First-principles data

formula & space group & system & functional & remark & result \\
\hline
CaF2-type nickel disilicide & - & boron replacing silicon & RPBE & not checked against measurements & one third of the trace of the isotropic elastic dipole tensor, Tr(P)/3 (positive if the defect expands the lattice) -7.6 eV \\
face-centered cubic aluminum & - & substitutional molybdenum dopant & DFT (PBEsol) & this method missed its lab check & one third of the trace of the isotropic elastic dipole tensor, Tr(P)/3 (positive if the defect expands the lattice) -2.6 eV \\
cubic zirconium mononitride & - & helium interstitial, lowest-energy state along the hop path & DFT (r2SCAN) & not checked against measurements & one third of the trace of the isotropic elastic dipole tensor, Tr(P)/3 (positive if the defect expands the lattice) 8.4 eV \\
diamond-cubic Ge & Fd-3m & vacancy of Ge, in its lowest form at each charge & hybrid DFT (HSE06) & the spin is unsure & isotropic elastic dipole in charge state -1 with the Fermi level at the VBM (positive for lattice expansion) -7.2 eV \\
platinum & Fm-3m & oxygen interstitial, lowest-energy state along the hop path & DFT (PBEsol) & this method missed its lab check & one third of the trace of the isotropic elastic dipole tensor, Tr(P)/3 (positive if the defect expands the lattice) 21.7 eV \\
fcc gold & - & substitutional germanium dopant & DFT (r2SCAN) & the same calculation in PBEsol missed its lab check & one third of the trace of the isotropic elastic dipole tensor, Tr(P)/3 (positive if the defect expands the lattice) 0.6 eV \\
carbon & Fd-3m & substitutional iridium dopant, lowest formation energy configuration for each q & DD-r2SCAN & - & isotropic elastic dipole in charge state +1 with the Fermi level at the VBM (positive for lattice expansion) 39.0 eV \\
diamond cubic Si & Fd-3m & interstitial Al, in its lowest form at each charge & DD-r2SCAN & - & isotropic elastic dipole in charge state +2 with the Fermi level at the VBM (positive for lattice expansion) 7.5 eV \\